Relaxed structures from a DFT study of a C vacancy near the interface of SiO2 on 4H-SiC(11-20)

They can include metastable forms and reference structures, such as a clean host or a free molecule. Learned potentials proposed many of the starting structures, and made any amorphous part.

A periodic cell (C79H4O57Si106, charge -2, net moment 2 μB), relaxed in HSE06:
246
Lattice="10.6618 0 0 0 10.0772 0 0.455 0.5969 26.1351" pbc="T T T"
C 8.113 2.121 0.546
Si 2.812 0.154 0.64
C 2.834 2.081 0.598
C 6.426 9.526 0.625
Si 8.128 0.213 0.742
C 4.558 7.082 0.672
Si 6.352 7.626 0.689
Si 1.032 2.641 0.797
Si 6.337 2.731 0.798
C 0.943 4.536 0.801
C 6.343 4.601 0.846
Si 4.578 5.194 0.753
Si 9.93 5.356 0.821
C 10.058 7.226 0.757
C 1.089 9.518 0.764
Si 1.184 7.675 0.918
Si 5.458 0.151 2.178
Si 3.705 2.671 2.211
Si 9.03 2.732 2.168
C 7.281 7.111 2.234
C 3.684 9.623 2.193
C 9.031 9.662 2.239
Si 0.142 0.172 2.251
C 5.469 2.039 2.27
C 0.128 2.058 2.276
C 3.692 4.556 2.259
C 9.035 4.624 2.29
Si 1.92 5.166 2.319
Si 7.258 5.229 2.341
Si 3.729 7.721 2.277
Si 9.057 7.776 2.26
C 1.993 7.036 2.39
C 2.801 2.064 3.744
C 8.14 2.091 3.729
C 6.375 9.621 3.717
Si 2.817 0.171 3.771
Si 8.144 0.196 3.779
Si 1.024 2.682 3.819
Si 6.356 2.684 3.806
C 1.024 4.565 3.834
C 6.355 4.575 3.828
Si 4.585 5.21 3.811
Si 9.92 5.218 3.834
C 4.622 7.106 3.788
C 9.926 7.118 3.795
Si 6.386 7.739 3.787
C 1.045 9.612 3.773
Si 1.049 7.726 3.853
Si 0.172 0.166 5.343
Si 5.473 0.164 5.29
C 0.135 2.057 5.33
C 5.468 2.061 5.318
Si 3.687 2.689 5.313
Si 9.027 2.692 5.309
C 3.695 4.585 5.329
C 9.022 4.582 5.341
C 7.26 7.109 5.317
Si 3.71 7.745 5.346
Si 9.03 7.742 5.336
C 3.71 9.619 5.267
C 9.041 9.63 5.302
Si 1.923 5.209 5.364
Si 7.245 5.217 5.357
C 1.931 7.103 5.363
Si 8.128 0.17 6.842
C 2.799 2.08 6.822
C 8.129 2.066 6.834
C 6.378 9.618 6.802
Si 1.036 2.677 6.868
Si 6.349 2.689 6.868
C 1.023 4.569 6.878
C 6.35 4.584 6.869
Si 4.572 5.239 6.883
Si 9.92 5.214 6.875
C 4.574 7.13 6.876
C 9.919 7.109 6.858
Si 1.046 7.741 6.897
Si 6.342 7.744 6.856
C 1.064 9.62 6.87
Si 2.963 10.226 6.954
Si 5.293 10.227 8.284
C 5.466 2.079 8.382
C 10.788 2.053 8.401
Si 3.683 2.672 8.37
Si 9.017 2.68 8.383
C 3.685 4.569 8.397
C 9.019 4.571 8.392
Si 1.919 5.209 8.411
Si 7.241 5.209 8.399
C 1.898 7.081 8.414
C 7.245 7.102 8.381
Si 9.017 7.727 8.389
C 9.013 9.613 8.375
Si 10.804 10.233 8.393
Si 3.642 7.911 8.462
Si 2.836 10.079 9.813
C 2.79 2.001 9.881
C 8.114 2.053 9.915
Si 1.031 2.652 9.94
Si 6.336 2.673 9.915
C 1.026 4.551 9.943
C 6.355 4.565 9.932
Si 4.576 5.203 9.92
Si 9.917 5.195 9.917
C 4.586 7.075 9.919
C 9.907 7.086 9.924
Si 1.017 7.721 9.925
Si 6.335 7.734 9.902
C 0.978 9.6 9.945
C 6.307 9.616 9.883
Si 8.085 10.234 9.893
Si 3.651 2.641 11.4
Si 8.995 2.674 11.444
C 9.024 4.564 11.449
Si 7.246 5.201 11.449
C 7.268 7.096 11.436
Si 3.701 7.703 11.422
Si 9.033 7.728 11.444
C 8.983 9.611 11.444
Si 5.419 10.23 11.421
C 5.435 2.049 11.466
C 10.762 2.063 11.505
C 3.686 4.534 11.454
Si 1.927 5.192 11.463
C 1.922 7.087 11.458
C 3.67 9.58 11.485
Si 10.767 10.241 11.456
C 2.72 2.016 12.9
Si 9.941 5.218 12.949
C 4.639 7.014 12.906
Si 6.368 7.729 12.934
C 8.071 2.032 12.983
Si 1.006 2.706 13.04
Si 6.315 2.669 13.009
C 1.07 4.607 13.043
C 6.368 4.554 13.01
Si 4.586 5.14 12.983
C 9.944 7.099 12.993
Si 1.065 7.731 12.992
C 0.983 9.604 13.003
C 6.289 9.617 12.974
Si 2.753 10.214 12.973
Si 8.065 10.21 12.964
Si 3.555 2.579 14.407
Si 8.964 2.717 14.419
Si 3.849 7.673 14.386
C 5.343 2.03 14.545
C 9.024 4.599 14.464
Si 7.271 5.29 14.476
C 2.065 7.195 14.527
C 7.251 7.151 14.49
Si 9.01 7.691 14.502
C 3.694 9.515 14.49
C 8.973 9.546 14.453
Si 5.426 10.21 14.548
Si 10.683 10.203 14.487
C 10.707 2.026 14.577
C 3.711 4.482 14.577
Si 1.98 5.314 14.576
H 8.477 9.921 15.354
H 2.876 2.073 15.618
O 4.747 7.263 15.736
O 5.474 2.681 15.844
O 6.419 5.003 15.847
O 0.951 5.055 15.814
O 9.684 6.915 15.839
O 0.549 9.46 15.85
O 3.052 9.46 15.812
O 6.185 9.464 15.816
Si 10.006 5.31 15.883
Si 6.282 7.821 15.945
Si 1.771 8.403 15.938
O 8.448 2.336 15.956
O 0.328 2.426 15.969
Si 4.98 4.265 15.955
Si 9.683 2.813 16.911
O 9.6 4.428 17.2
O 1.645 7.624 17.348
O 4.361 4.577 17.41
O 6.923 7.508 17.421
O 9.689 2.093 18.329
Si 1.708 7.812 18.936
Si 7.148 8.128 18.902
Si 4.546 4.287 18.97
O 8.587 8.885 18.989
O 3.279 8.066 19.236
O 5.841 9.055 19.161
O 3.998 2.831 19.319
O 6.103 4.343 19.373
O 0.606 8.929 19.351
O 3.722 10.455 19.636
O 1.384 6.495 19.834
Si 9.322 2.143 19.891
O 3.727 5.343 19.854
Si 4.393 9.036 19.866
Si 9.817 9.23 20.003
O 7.776 2.495 20.137
O 7.189 7.086 20.131
Si 3.313 1.759 20.275
O 1.723 1.997 20.285
O 9.673 0.687 20.446
O 10.181 3.22 20.728
Si 6.873 3.719 20.651
Si 2.463 5.725 20.773
Si 0.996 3 21.322
O 7.732 4.891 21.333
O 1.753 4.421 21.386
O 9.733 8.448 21.405
O 4.577 8.667 21.426
Si 7.173 6.379 21.583
O 3.744 1.79 21.826
O 5.823 3.25 21.758
O 3.024 6.62 22.004
O 5.658 6.391 22.16
Si 4.402 7.385 22.397
Si 5.022 2.227 22.695
O 8.112 7.039 22.715
O 1.018 2.34 22.804
Si 8.996 8.382 22.835
O 5.931 0.954 23.018
O 8.002 9.606 23.146
O 4.387 7.891 23.92
Si 7.219 0.685 23.963
O 8.103 2.045 23.962
O 4.545 2.932 24.048
O 10.134 8.296 23.984
O 10.053 3.786 24.079
Si 0.872 3.157 24.195
O 2.242 4.035 24.36
O 7.612 4.571 24.47
Si 8.663 3.317 24.798
Si 3.651 3.675 25.157
Si 3.963 8.352 25.406
Si 10.306 8.984 25.438
O 6.496 10.479 25.405
O 7.457 7.412 25.488
O 3.872 9.989 25.487
O 9.148 10.116 25.542
O 4.332 5.1 25.558
Si 7.779 5.794 25.553
O 0.964 9.963 25.558
O 0.779 2.465 25.651
O 9.388 5.647 25.716
O 2.474 7.75 25.724
H 6.03 2.903 25.756
H 1.924 5.535 26.069

A periodic cell (C159H8O114Si212, charge +2), relaxed in HSE06:
493
Lattice="10.6618 10.0772 0 -10.6618 10.0772 0 0.455 0.5969 26.1351" pbc="T T T"
C -2.557 12.191 0.543
C 8.105 12.191 0.541
C -4.246 9.52 0.619
C 6.416 9.519 0.617
Si -7.862 10.229 0.629
Si 2.798 10.231 0.629
C -7.834 12.152 0.594
C 2.828 12.151 0.596
Si 4.574 5.186 0.731
C -6.112 7.076 0.668
C 4.551 7.075 0.669
Si -4.32 7.621 0.67
Si 6.343 7.62 0.67
Si -2.545 10.288 0.726
Si 8.118 10.288 0.725
Si 4.573 15.266 0.731
Si 1.026 2.633 0.771
C 0.935 4.53 0.791
C -4.326 4.596 0.834
Si -0.738 5.352 0.798
C -0.61 7.22 0.753
C -9.583 9.513 0.758
C 1.079 9.512 0.76
Si 1.025 12.713 0.772
Si -4.33 12.802 0.779
Si 6.333 12.804 0.776
C 0.935 14.608 0.792
C -4.325 14.672 0.834
Si -0.738 15.43 0.797
C -0.611 17.298 0.753
Si 1.175 7.668 0.898
Si 1.175 17.747 0.899
Si -1.639 2.728 2.14
Si -1.641 12.806 2.142
Si 0.127 0.171 2.227
C -3.39 7.108 2.232
C 7.272 7.108 2.232
Si -1.615 7.771 2.238
C -6.987 9.615 2.204
C 3.677 9.613 2.209
C -1.646 9.657 2.242
C 9.014 9.658 2.241
Si -5.212 10.224 2.164
Si 0.124 10.249 2.224
Si 5.451 10.226 2.16
Si -6.963 12.741 2.188
Si 3.7 12.745 2.184
Si -1.613 17.848 2.238
C 0.12 2.054 2.267
C 3.685 4.549 2.252
C -1.634 4.619 2.281
Si -3.41 5.225 2.316
Si 1.913 5.158 2.293
Si -6.942 7.712 2.253
Si 3.72 7.708 2.25
C -5.2 12.112 2.267
C 0.121 12.132 2.269
C 5.462 12.112 2.266
C 3.685 14.627 2.252
C -1.633 14.696 2.281
Si 1.913 15.239 2.293
Si -3.41 15.3 2.316
C 1.986 7.03 2.383
C 1.985 17.108 2.383
C -4.303 9.615 3.732
C 6.356 9.615 3.731
Si -7.861 10.242 3.75
Si 2.793 10.25 3.738
C -7.869 12.135 3.745
C 2.795 12.135 3.748
C -2.527 12.164 3.728
C 8.134 12.165 3.727
Si 1.012 2.677 3.794
C -4.312 4.572 3.822
C 1.017 4.559 3.825
Si -0.751 5.211 3.81
Si 4.581 5.195 3.781
C -6.048 7.098 3.782
C -0.744 7.114 3.791
C 4.615 7.098 3.783
Si -4.281 7.731 3.768
Si 1.034 7.715 3.821
Si 6.383 7.73 3.765
C -9.636 9.609 3.77
C 1.03 9.608 3.773
Si -2.535 10.273 3.762
Si 8.129 10.274 3.76
Si -4.311 12.756 3.784
Si 1.011 12.761 3.793
Si 6.356 12.762 3.777
C -4.312 14.648 3.821
C 1.018 14.638 3.826
Si -0.75 15.291 3.809
Si 4.58 15.278 3.783
C -0.745 17.191 3.791
Si 1.038 17.796 3.827
Si 0.135 0.168 5.309
C 0.127 2.058 5.329
Si -1.643 2.694 5.289
C -1.643 4.58 5.337
C 3.688 4.574 5.321
Si -3.417 5.209 5.336
Si 1.913 5.197 5.336
C -3.405 7.104 5.316
C 7.255 7.104 5.315
Si -6.96 7.724 5.308
Si -1.637 7.731 5.316
Si 3.694 7.712 5.295
C -6.973 9.612 5.295
C -1.643 9.623 5.31
C 3.699 9.604 5.31
C 9.008 9.623 5.305
Si -5.198 10.242 5.284
Si 0.128 10.251 5.296
Si 5.472 10.252 5.271
C -5.199 12.136 5.319
C 0.13 12.135 5.331
C 5.464 12.136 5.316
Si -6.978 12.754 5.29
Si -1.649 12.771 5.292
Si 3.695 12.769 5.279
C 3.688 14.649 5.324
C -1.641 14.657 5.337
Si -3.416 15.282 5.334
Si 1.914 15.282 5.338
Si -1.633 17.808 5.317
C 1.925 7.097 5.352
C 1.925 17.175 5.353
Si 2.749 10.288 6.744
Si 4.584 5.178 6.848
C -6.074 7.1 6.844
C 4.592 7.11 6.837
Si -4.301 7.728 6.844
Si 6.378 7.717 6.843
C -4.309 9.616 6.833
C 6.336 9.608 6.83
Si -7.862 10.242 6.835
Si -2.537 10.251 6.841
Si 8.143 10.257 6.841
C -7.868 12.139 6.834
C -2.536 12.144 6.839
C 2.799 12.136 6.84
C 8.123 12.144 6.839
Si 6.355 12.772 6.839
Si 1.017 2.681 6.862
C -4.309 4.575 6.871
C 1.023 4.577 6.874
Si -0.753 5.208 6.862
C -0.742 7.107 6.857
Si 1.025 7.717 6.857
C -9.642 9.616 6.851
C 1.033 9.609 6.869
Si -4.315 12.758 6.853
Si 1.002 12.772 6.865
C -4.306 14.655 6.869
C 1.026 14.651 6.875
Si -0.751 15.287 6.861
Si 4.581 15.287 6.853
C -0.744 17.183 6.855
Si 1.033 17.804 6.869
C 0.124 2.066 8.405
Si -1.648 2.694 8.384
C -1.64 4.58 8.393
C 3.691 4.576 8.391
Si -3.414 5.211 8.396
Si 1.91 5.181 8.405
C -3.408 7.104 8.38
C 1.918 7.116 8.401
C 7.254 7.103 8.38
Si 3.7 7.536 8.375
Si -6.964 7.726 8.375
Si -1.637 7.729 8.387
C -6.977 9.614 8.376
C -1.645 9.619 8.38
C 9.011 9.618 8.379
Si -5.202 10.244 8.375
Si 0.116 10.258 8.39
Si 5.562 10.285 8.371
C -5.203 12.141 8.393
C 0.124 12.143 8.406
C 5.451 12.136 8.392
Si -6.982 12.75 8.374
Si -1.658 12.77 8.384
Si 3.681 12.775 8.374
C 3.691 14.648 8.391
C -1.639 14.656 8.393
Si -3.411 15.281 8.397
Si 1.915 15.288 8.405
C 1.922 17.18 8.4
Si -1.627 17.804 8.387
Si 0.134 20.327 8.389
C -4.303 4.576 9.931
C 1.029 4.58 9.943
Si -0.748 5.208 9.923
Si 4.589 5.178 9.934
C -6.068 7.098 9.898
C -0.735 7.106 9.918
C 4.598 7.108 9.905
Si -4.295 7.729 9.914
Si 1.027 7.72 9.946
Si 6.384 7.718 9.913
C -9.65 9.623 9.928
C -4.315 9.618 9.914
C 1.018 9.614 9.916
C 6.327 9.61 9.912
Si -7.87 10.241 9.916
Si -2.543 10.25 9.916
Si 8.136 10.255 9.914
C -7.876 12.136 9.902
C -2.543 12.144 9.922
C 2.79 12.134 9.896
C 8.116 12.143 9.921
Si -4.32 12.76 9.938
Si 0.995 12.777 9.949
C -4.3 14.656 9.934
C 1.032 14.654 9.942
Si -0.746 15.288 9.924
Si 4.586 15.286 9.928
C -0.737 17.182 9.919
Si 1.036 17.808 9.932
Si 1.012 2.685 9.951
Si 2.731 10.29 10.015
Si 6.349 12.773 9.951
C -3.38 7.106 11.438
C 7.281 7.107 11.438
Si -6.956 7.715 11.428
Si 3.698 7.702 11.44
C -1.653 9.623 11.445
C 3.687 9.596 11.433
C 9 9.623 11.447
Si -6.995 12.753 11.435
Si 3.677 12.769 11.446
C 0.109 2.082 11.508
Si -1.659 2.694 11.465
C -1.628 4.581 11.452
C 3.696 4.564 11.461
Si -3.404 5.21 11.466
Si 1.928 5.205 11.482
C 1.931 7.104 11.459
Si -1.612 7.734 11.46
C -6.984 9.605 11.451
Si -5.221 10.252 11.452
Si 0.11 10.267 11.487
Si 5.448 10.263 11.46
C -5.218 12.145 11.477
C 5.445 12.146 11.479
C 0.111 12.16 11.507
Si -1.665 12.772 11.463
C 3.696 14.641 11.457
C -1.627 14.658 11.452
Si -3.403 15.284 11.468
Si 1.929 15.292 11.48
C 1.931 17.183 11.457
Si -1.607 17.812 11.458
Si 0.121 20.337 11.471
C -6.011 7.038 12.894
C 4.652 7.037 12.892
C -7.93 12.114 12.909
C 2.734 12.115 12.905
C -4.284 4.573 13.013
C 1.081 4.623 13.046
Si -0.712 5.233 12.969
Si 4.599 5.156 13.009
C -0.706 7.116 12.996
Si -4.277 7.742 12.953
Si 1.071 7.743 13.018
Si 6.386 7.741 12.954
C -4.357 9.632 12.98
C 0.999 9.622 13.001
C 6.302 9.632 12.978
Si -7.898 10.234 12.986
Si -2.581 10.23 12.985
Si 2.756 10.243 12.995
Si 8.084 10.232 12.985
C -2.577 12.127 12.99
C 8.083 12.127 12.99
Si -4.333 12.765 13.036
Si 6.334 12.771 13.043
C -4.283 14.65 13.014
C 1.081 14.702 13.045
Si 4.599 15.24 13.008
Si -0.712 15.312 12.969
C -0.707 17.194 12.996
Si 1.076 17.824 13.011
C 0.996 19.7 13.001
Si 1.015 2.724 13.064
Si 1.014 12.809 13.064
Si -1.684 2.736 14.441
Si -6.802 7.688 14.394
Si 3.86 7.683 14.395
Si -7.093 12.674 14.433
Si 3.569 12.679 14.435
Si -1.685 12.814 14.44
C -1.626 4.615 14.471
Si -3.376 5.306 14.495
C -3.401 7.165 14.496
C 2.079 7.211 14.527
C 7.261 7.165 14.495
Si -1.642 7.704 14.524
C -6.95 9.529 14.48
C 3.718 9.525 14.474
C -1.675 9.56 14.458
C 8.985 9.561 14.459
Si 0.03 10.224 14.511
Si 10.695 10.222 14.506
C -1.626 14.693 14.471
Si -3.376 15.382 14.495
C 2.077 17.29 14.527
Si -1.64 17.782 14.523
C 0.06 2.043 14.589
C 3.725 4.501 14.584
Si 1.994 5.329 14.598
Si -5.219 10.225 14.573
Si 5.445 10.228 14.574
C -5.305 12.123 14.559
C 0.062 12.121 14.588
C 5.355 12.123 14.56
C 3.723 14.578 14.584
Si 1.993 15.412 14.597
H -2.169 9.937 15.362
H 8.494 9.938 15.363
H -7.789 12.164 15.629
H 2.866 12.157 15.622
O -5.901 7.272 15.723
O 4.761 7.275 15.723
O -4.233 5.006 15.847
O 0.96 5.064 15.817
O -0.958 6.926 15.839
O -7.605 9.484 15.786
O -4.461 9.471 15.819
O 3.051 9.491 15.769
O 6.2 9.471 15.817
O -4.234 15.091 15.849
O 0.959 15.141 15.816
O -0.962 17.004 15.839
O 0.56 19.543 15.848
Si -0.645 5.319 15.909
O 0.56 9.466 15.85
O -5.187 12.771 15.853
O 5.463 12.769 15.856
Si -0.645 15.397 15.909
O 0.332 2.443 15.972
Si -4.368 7.828 15.973
Si 6.296 7.827 15.973
Si 1.784 8.413 15.96
O -2.203 12.421 15.957
O 8.455 12.422 15.957
O 0.335 12.52 15.971
Si -5.672 14.357 15.991
Si 4.987 14.36 15.991
Si 1.785 18.491 15.961
Si -0.976 2.813 16.938
Si -0.973 12.891 16.938
O -1.061 4.432 17.206
O -1.061 14.509 17.206
O 1.67 7.627 17.348
O 1.661 17.699 17.347
O 4.358 4.6 17.422
O -3.725 7.5 17.424
O 6.938 7.502 17.423
O 4.357 14.679 17.423
O -0.97 2.08 18.335
O -0.963 12.158 18.335
Si -3.509 8.124 18.921
Si 7.154 8.126 18.922
Si 1.717 7.804 18.954
O -2.069 8.874 18.98
O 8.593 8.876 18.981
Si -6.122 14.36 18.991
Si 4.54 14.36 18.991
Si 1.716 17.88 18.952
O -4.821 9.046 19.146
O 5.841 9.046 19.146
O -7.375 8.056 19.228
O 3.287 8.056 19.234
O 0.606 8.919 19.341
O -6.675 12.898 19.291
O 3.982 12.899 19.291
O 0.607 18.995 19.342
O -4.561 14.409 19.369
O 6.102 14.404 19.368
O -6.94 10.446 19.631
O 3.722 10.446 19.627
O 1.384 6.482 19.832
O 1.386 16.558 19.833
Si -1.344 2.126 19.905
O 3.724 5.333 19.874
Si -6.265 9.03 19.865
Si 4.398 9.031 19.866
Si -1.343 12.204 19.904
O 3.728 15.412 19.877
Si -0.842 9.217 20.002
Si -0.84 19.295 20.003
O -3.474 7.08 20.142
O 7.189 7.08 20.142
O -2.891 12.557 20.123
O 7.77 12.553 20.13
O 1.714 1.996 20.268
Si -7.359 11.83 20.258
Si 3.302 11.829 20.258
O 1.712 12.069 20.27
O -0.989 10.749 20.45
O 9.676 10.749 20.452
Si -3.786 13.783 20.645
Si 6.875 13.781 20.647
O -0.49 3.212 20.732
O -0.49 13.288 20.735
Si 2.454 5.715 20.788
Si 2.456 15.791 20.788
Si 0.992 2.991 21.313
O -2.929 4.875 21.331
Si 0.992 13.066 21.314
O -2.928 14.953 21.331
O 1.743 4.413 21.403
O -0.937 8.428 21.399
O -6.075 8.654 21.422
O 4.589 8.659 21.424
O 1.746 14.487 21.401
O -0.938 18.504 21.399
Si -3.491 6.359 21.588
Si -3.49 16.437 21.588
O -6.933 11.874 21.812
O 3.73 11.87 21.811
O -4.832 13.312 21.758
O 5.826 13.314 21.759
O 3.017 6.619 22.013
O 3.016 16.693 22.015
O -5.005 6.372 22.168
O 5.656 6.373 22.166
Si -6.259 7.371 22.386
Si 4.404 7.373 22.385
O -2.553 7.014 22.729
Si -5.65 12.291 22.677
Si 5.011 12.29 22.676
O -2.554 17.091 22.73
O 1.012 2.321 22.797
Si -1.673 8.36 22.825
O 1.013 12.397 22.799
Si -1.673 18.437 22.825
O -4.756 11.009 23.015
O 5.907 11.009 23.015
O -2.667 9.581 23.16
O 7.996 9.582 23.159
O -6.267 7.884 23.916
O 4.395 7.886 23.916
Si -3.466 10.742 23.943
Si 7.198 10.742 23.943
O -0.531 8.279 23.979
O -2.574 12.098 23.964
O 8.088 12.099 23.964
O -6.118 12.99 24.046
O 4.541 12.986 24.046
O -0.531 18.355 23.979
O -0.616 3.776 24.079
O -0.617 13.851 24.082
Si 0.862 3.137 24.177
Si 0.861 13.213 24.178
O 2.226 4.022 24.369
O 2.225 14.099 24.371
O -3.067 4.553 24.466
O -3.066 14.63 24.465
Si -2.01 3.302 24.768
Si -2.012 13.378 24.77
Si 3.645 3.665 25.131
Si 3.644 13.742 25.131
Si -6.704 8.344 25.385
Si 3.959 8.343 25.386
Si -0.358 8.974 25.415
O -4.176 10.473 25.406
O 6.485 10.472 25.405
Si -0.357 19.052 25.415
Si -2.891 5.788 25.526
O -3.212 7.407 25.487
O 7.449 7.406 25.487
O -6.79 9.98 25.499
O 3.875 9.979 25.506
Si -2.89 15.864 25.525
O 0.767 2.448 25.646
O 4.32 5.089 25.555
O 0.971 9.945 25.555
O -1.506 10.107 25.552
O 9.153 10.106 25.551
O 0.768 12.523 25.648
O 4.32 15.165 25.556
O 0.969 20.024 25.553
O -1.285 5.645 25.706
O 2.475 7.738 25.724
O -1.284 15.722 25.705
O 2.473 17.815 25.723
H -4.648 12.961 25.751
H 6.012 12.96 25.751
H 1.914 5.525 26.055
H 1.914 15.604 26.055
